Computed values

r²SCAN with HSE06 band edges predicts that substitutional Ru on the Zn site in MgZn₇Se₈ [F4̄3m] (ordered-alloy cell, site 4b, Se coordination number 4, mean interatomic distance to these Se atoms 2.47 Å) has a zero-phonon energy for hole capture at a centre of charge -1 of 1.86 eV, a Franck–Condon relaxation energy on hole trapping by the -1 charge state of 0.16 eV and a spectral width of the emission at T = 300 K (h⁺ capture, initial q = -1) of 0.22 eV.

r²SCAN-D4//ωB97X-D3(BJ) gives the reactant complex of the gas-phase ligand exchange Sc(C2H5)2Br + Zn(C2H5)2 → Sc(C2H5)3 + Zn(C2H5)Br (singlet) (remark: not checked against measurements) a ΔH_298 with respect to the isolated reactants of -108.8 kJ mol⁻¹.

r²SCAN predicts that a N–Y defect pair (N_O–Y_Hf) in HfZrO₄ [Pc] (polar ortho. phase, Hf and Zr (001) planes stacked alternately, O site of coordination number 3, net charge +3, C1 defect symmetry) has an average distance between the defect N atom and 2 neighboring O atoms of 1.349 Å and a total magnetic moment (spin contribution) of 1 Bohr magnetons.

r²SCAN gives Ti on Ga's site next to interstitial H in beta-Ga2O3 [C2/m] (charge +1, at a 6-fold site of Ga, C1 symmetry, local vibrational mode: the highest of 2, mainly a stretch of O-H) (remark: rough, as the stretch pulls hard on its neighbours) a harmonic frequency of 3381 cm⁻¹, a harmonic frequency with the defect's H replaced by D of 2462 cm⁻¹ and a harmonic wavenumber after ¹⁶O → ¹⁸O isotopic substitution of one oxygen atom 0.98 Å from the defect's hydrogen of 3370 cm⁻¹.

DD-r²SCAN predicts that a S–vacancy defect pair (S_O–V_O) in monoclinic HfO₂ (O sites: CN = 3 to Hf, d_avg = 2.08 Å, and CN = 3 to Hf, d_avg = 2.08 Å, M = 1 μB (q = +3), 0 μB (q = +2), metastable at q = +2) (remark: it has rearranged away from the named sites; one charge is never the lowest (negative U)) has a ΔQ (+3/+2) of 2.91 amu^½ Å and a maximum ionic displacement between the +3 and +2 charge states of 0.25 Å.

harmonic transition-state theory on r²SCAN+rVV10//rev-vdW-DF2 predicts that the reaction Ni(CH2CHCH2)(Cp)* → Ni(Cp)* + CH2CHCH2* on Ni-terminated δ-Ni2Si(100) (axes b < a < c) (remark: the same calculation in rev-vdW-DF2 missed its lab check on barriers; an adsorbate's ring lies on the surface, and has nearly left its metal; the saddle is mainly another motion than the bond's breaking) has a log10(k_f/s⁻¹) at 200 °C of 10.6, a log10(k_f/s⁻¹) at 300 °C of 11.0 and a log10(k_f/s⁻¹) at 400 °C of 11.3.

transition-state theory with Eckart tunneling on PW6B95-D3(BJ)//ωB97X-D3(BJ) gives the gas-phase proton-transfer reaction NbCl₅ + PH₃ → Nb(PH₂)Cl₄ + HCl (remark: the same calculation in ωB97M-V missed its lab check on rates) a log10(k_∞/cm³ molecule⁻¹ s⁻¹) at 100 °C of -25.0, a log10(k_∞/cm³ molecule⁻¹ s⁻¹) at 200 °C of -22.5, a log10(k_∞/cm³ molecule⁻¹ s⁻¹) at 300 °C of -20.8 and a log10(k_∞/cm³ molecule⁻¹ s⁻¹) at 400 °C of -19.6.

HISS gives hydrogen interstitial defect in amorphous In-Si-Zn oxide of metal composition In:Si:Zn = 3:1:2 (E_F at CBM, ½H₂ as reference state, 145-atom structure no. 2) (remark: a learned potential made the glass; the activation energy is too high, to judge by measurements on In-Ga-Zn oxides) a ΔE_f(min) + ΔE_m(long-range) for charge state +1 of 0.80 eV.

RPBE//rev-vdW-DF2 gives the reaction H2O* → OH* + H* on Ru(0001) precovered with 2.9 tmm per nm² (1.02 nm² cell, tmm: trimethylenemethane) an intrinsic activation energy of the surface step, from the adsorbed reactant of 1.20 eV, an activation energy of the reverse reaction from the separately adsorbed products of 0.90 eV and a saddle-point energy with respect to the gaseous reactant of 1.21 eV.

DD-PBE0 on HSE06 geometries gives substitutional Bi on the Sn site in tetragonal rutile SnO₂ (charge 0, spin 1/2, about D2h symmetry, nucleus: Sn with 6 O at 2.04 to 2.08 Å, 3.78 Å from the atom with the most spin, mean of 4 alike) a ∫(ρ↑ − ρ↓) dV over the atom's Voronoi cell of 0.003 electrons.

ωB97X-V gives the reactant complex of the gas-phase protolysis Ni(acac)2 + HCOOH → Ni(HCOO)(acac) + Hacac (triplet; Hacac: acetylacetone (enol), acac: acetylacetonate) a total Hirshfeld charge of the reactant 1 fragment of -0.03 e and a N_α − N_β on the first reactant fragment of 1.97.

RPBE//rev-vdW-DF2 gives the reaction CH2NH* → CH2* + NH* on Si-terminated HfSi(210) (axes b < c < a) an intrinsic activation energy of the surface step, from the adsorbed reactant of 1.36 eV and a saddle-point energy with respect to the gaseous reactant of 0.31 eV.

rev-vdW-DF2//r²SCAN+rVV10 gives the reaction CoCp(CO)2 → Co(C5H5)(CO)* + CO* (dissociative adsorption) on bare Cu(100) facet (surface supercell of 1.01 nm²) (remark: r2SCAN+rVV10 missed its lab check on barriers; a higher saddle may lie on the way; a structure isn't fully relaxed) an apparent activation energy (TS relative to the separated reactants) of -0.99 eV and a reverse activation energy of 0.41 eV.

GGA-PBEsol gives Rh [Fm-3m] (in uniaxial strain normal to (110), lateral lattice held) a true tensile stress σ at ε = 1.2% of 6.26 GPa, a true tensile stress σ at ε = 3% of 14.2 GPa, a true tensile stress σ at ε = 6% of 24.2 GPa and a true tensile stress σ at ε = 9% of 30.7 GPa.

r²SCAN predicts that mode I cleavage on (101) in TiSi [Pnma] (FeB-type structure, b < c < a setting, cleaved across a 0.38 Å interplanar gap, Ti-terminated on both faces) (remark: r2SCAN probably overstates the clean faces' magnetism) has a largest site magnetic moment with the two halves pulled rigidly apart by 1.4 Å of 0.68 Bohr magnetons, a largest site magnetic moment with the two halves pulled rigidly apart by 1.9 Å of 0.99 Bohr magnetons, a largest site magnetic moment with the two halves pulled rigidly apart by 2.6 Å of 1.06 Bohr magnetons, a largest site magnetic moment with the two halves pulled rigidly apart by 3.6 Å of 1.08 Bohr magnetons and a largest site magnetic moment with the two halves moved rigidly far apart of 1.08 Bohr magnetons.

r²SCAN predicts that an O atom (bonded to 1 In and 2 Zn; 2.75 Å from the defect) at an O vacancy holding one H (charge -1; as H on metal; the missing O was bonded to 1 In, 1 Ga and 2 Zn; nearest metals Ga at 1.7 Å, Zn at 1.9 Å, In at 2.1 Å, Zn at 2.2 Å and Zn at 3.4 Å) in a-InGaZnO₄ model prepared by cooling at 270 K/ps (remark: not checked against measurements; a learned potential made the glass; metals trap two of the electrons, and in HSE06 such forms are almost never as stable as charge +1; without the cell's charged background, about 0.2 eV higher per unit of positive charge; with the core hole its sign may differ) has an initial-state O 1s core-level binding energy shift relative to the O average in the defect-free film of -0.59 eV and an initial-state chemical shift of the O 1s XPS binding energy from the same atom's defect-free value of -0.13 eV.

ωB97M-V//ωB97X-D3(BJ) predicts that the gas-phase protolysis Sc(MeCp)3 + CH3OH → Sc(CH3O)(MeCp)2 + MeCpH (MeCpH: 1-methylcyclopentadiene) (remark: this method missed its lab check on transition metals' reaction enthalpies) has a molar reaction enthalpy Δ_rH at T = 298 K of -48.5 kJ mol⁻¹, a ΔG of reaction at 100 °C and 1 bar of -67.8 kJ mol⁻¹, a ΔG of reaction at 200 °C and 1 bar of -72.7 kJ mol⁻¹, a ΔG of reaction at 300 °C and 1 bar of -77.5 kJ mol⁻¹ and a ΔG of reaction at 400 °C and 1 bar of -82.2 kJ mol⁻¹.

HSE gives Sb at an interstitial site in α-BeO (ground-state configuration along the migration path) (remark: a rival form or path lies close; not checked against measurements) an Ω_rel for q = -1 with E_F at the valence-band maximum of 36.1 Å^3 and a relaxation volume in charge state -1 with the Fermi level at the conduction band minimum of 28.0 Å^3.

ωB97M-V/SMD//B3LYP-D4 gives Si-C bond oxidation of Si(OH)₂F-CH₂SiH₃ (cluster model for SiC or SiCO) by aqueous HO₂⁻ (extra explicit H2O: 3, etchant: 1 mol/L, reaction type: multistep oxidation) (remark: this method missed its lab check; probably too high, as this functional overestimates saddles with a long O-O bond) an electronic energy of transition state 2 with respect to the isolated reactants, C-O formation, Si-C cleavage, O-O cleavage and H transfer of 43.9 kJ mol⁻¹.

rev-vdW-DF2 predicts that an ordered monolayer of the phosphonic acid C4H11O3P (R-PO(OH)2 → RPO3* + H2, R = butyl) on pristine RuAl(110) (coverage 3.19 molecules nm⁻², 2 per surface cell) (remark: r2SCAN+rVV10's magnetism here may be an artefact; the molecules pull a cation off the surface, and may etch it) has a no. of gauche bonds in tails of 0 per cell, an average number of bonds anchoring the adsorbate to the surface of 3.5 per molecule, an avg. bond length, adsorbate O to substrate Al of 1.84 Å and an O(molecule)–Ru(surface) bond length of 2.23 Å.

HSE gives interstitial hydrogen near the SiO₂/Si(001) heterointerface (0.4 Å deep in the amorphous SiO₂ measured from interface #1, number of bonds: 1 to O for charge +1 e, 1 to Si for charge -1 e) (remark: one site in one model; a metastable level; its rebonding leaves an atom further out short of a bond; this method missed its lab check) a 0/-1 CTL referenced to the VBM of amorphous SiO₂ of 4.33 eV and an E_C − E_t (0/-1, a-SiO₂) of 3.15 eV.

PBEsol ΔSCF on r²SCAN+rVV10 geometries gives a Cl atom (bonded to Zr of the surface; accepting an H bond from O) of reacted HfCp2Cl2 (split into C10H10ClHf (on O) and Cl (on Zr)) on hydroxyl-covered monoclinic ZrO₂(1̄11) with a bridging OH density of 4.5 × 10¹⁴ cm⁻² (at a coverage of 0.75/nm²) (remark: its lab check passed, but had no case like this; other products may be lower) an E_B(Cl 2p3/2) (adsorbate-free surface E_vac = 0, calibrated to one experimental line) of 202.64 eV.

r²SCAN molecular dynamics gives one impact of a neutral 25 eV H atom on initially adsorbate-free p(2×2) asymmetric-dimer Si(100) slab with F added at an areal density of 13.5 nm⁻² (normal-incidence trajectory, lateral offset 0.72 Å from F (1.0 Å above top) and 1.81 Å from Si (0.2 Å below top), T = 0 K, evaluated when the force on the projectile is greatest) (remark: the slab is thin for this impact; one trajectory, not a mean) a projectile depth below the topmost host atom (negative if above) of 4.37 Å.

transition-state theory on PBEsol predicts that the W monomer on Al(111) with a quarter of the first-layer atoms replaced by Mn (remark: not checked against measurements; the adatom is metastable, as it's lower once it enters or rearranges the surface; a lower route may have been missed; the adatom is partly embedded, or the surface buckles under it; the added element's arrangement is assumed; the prefactor is assumed, and may be tenfold off) has a surface-diffusion hop rate per path, lowest-barrier direction, 25 °C of 8.5e-45 s⁻¹, a surface-diffusion hop rate per path, lowest-barrier direction, 100 °C of 2.9e-33 s⁻¹, a surface-diffusion hop rate per path, lowest-barrier direction, 250 °C of 4.3e-20 s⁻¹ and a surface-diffusion hop rate per path, lowest-barrier direction, 400 °C of 9.1e-13 s⁻¹.

G0W0@ωB97X-D3(BJ)//ωB97X-D3(BJ) predicts that gaseous BMe2(OH2) (name: aquadimethylboron) (remark: not checked against measurements) has a binding energy of occupied level 13 counted down from the HOMO, degenerate levels counted once of 22.4 eV and a binding energy of occupied level 14 counted down from the HOMO, degenerate levels counted once of 34.4 eV.

rev-vdW-DF2 predicts that an ordered monolayer of C6H6O (R-OH → RO* + H*, R = phenyl, H* on a surface anion) on bare tetragonal SrTiO3(001), TiO2-ended (3.3 molecules per nm², 1 per cell) (remark: this kind of calculation missed its lab check; such tilts were far too large) has a cant angle of the chains from the surface normal of 60 deg.

optB86b-vdW gives a 6-layer stack of BN in Ab Ca Ab Bc Ab Bc stacking (stacking listed bottom to top, anions in uppercase) (remark: not checked against measurements) a site-averaged electrostatic potential difference φ_2 − φ_1 (layers indexed bottom to top) of -112.7 mV, a site-averaged electrostatic potential difference φ_3 − φ_2 (layers indexed bottom to top) of 141.8 mV, a site-averaged electrostatic potential difference φ_4 − φ_3 (layers indexed bottom to top) of 140.1 mV, a site-averaged electrostatic potential difference φ_5 − φ_4 (layers indexed bottom to top) of -135.5 mV and a site-averaged electrostatic potential difference φ_6 − φ_5 (layers indexed bottom to top) of 112.5 mV.

r²SCAN ΔSCF on r²SCAN+rVV10 geometries predicts that a Hf atom (bonded to 3 N and C, and to 3 N of the surface) of intact adsorbed HfCp(NMe2)3 on bare β-Si3N4(0001) (coverage 0.67 per nm²) (remark: not checked against measurements; the surface is metastable, as it has a lower form; partly dissociated, with a bond stretched by over 18%; at best metastable, as a reacted form is lower; less sure for a transition metal in a compound) has an initial-state part of the Hf 4f7/2 shift (relative to Hf bonded to 3 N and 5 C in gaseous HfCp(NMe2)3) of 3.00 eV.

HSE gives interstitial Ru in alpha-Al2O3 [R-3c] (charge -1, spin 1/2, about C1 symmetry, nucleus: Al with 6 O at 1.86 to 2.05 Å, 2.88 Å from the atom with the most spin) (remark: this charge is never the stable one) an aluminum-27 nuclear quadrupole coupling eQV_zz/h of -7.04 MHz, an EFG asymmetry (V_xx − V_yy)/V_zz of 0.57, a ∫(ρ↑ − ρ↓) dV over the atom's Voronoi cell of 0.015 electrons, an integrated s spin density inside the atomic PAW sphere of -0.001 electrons and a N_d↑ − N_d↓ in the atom's PAW sphere of 0.003 electrons.

r²SCAN+rVV10 predicts that polar orthorhombic (Pca21) ZrO2 with Tb on 18.8% of the cation sites and compensating vacancies on 4.69% of the O sites (stress-free, one quasi-random Zr26Tb6O61 cell) (remark: the polar phase is strongly distorted; a more distorted form of the stress-free polar phase is lower) has a density of 6.401 g cm⁻³ and an effective polar-mode frequency of 265 cm⁻¹.

HSE06 on r²SCAN geometries gives an O atom (bonded to 3 Ga and 1 Zn; to 3 Ga without the defect; 2.80 Å from the defect) at an O vacancy holding one H (charge -1; as H on metal; the missing O was bonded to 3 Ga; nearest metals Ga at 1.6 Å, Ga at 1.7 Å, Ga at 2.1 Å, Ga at 3.2 Å and Ga at 3.6 Å) in amorphous GaZnO_x (Ga/Zn = 5/1) (remark: such values missed their lab check; a learned potential made the glass; metals trap two of the electrons) a ¹⁷O quadrupole coupling C_Q (eQV_zz/h) of -3.49 MHz.

DD-r²SCAN gives a C–Li defect pair (C_Si–Liᵢ) in low quartz (SiO₂) (most favourable atomic arrangement for each defect charge) (remark: the supercell may bias an open shell's anisotropy; not checked against measurements) a biaxial strain coefficient of the formation energy, (001) plane, tensile strain positive, charge state q = 0 of -29 meV/%, a rate of change of the formation energy with uniaxial-stress tensile strain along [100], q = 0, lowest value over orientations of -47 meV/% and a strain sensitivity of the defect formation energy under [100] uniaxial tensile stress, signed maximum over orientations (q = 0) of 13 meV/%.